Simulation summary

MgZn4SeTe4 (R3m, No. 160) | DFT (PBEsol) | hole effective mass (harmonic mean over directions) 0.235 m₀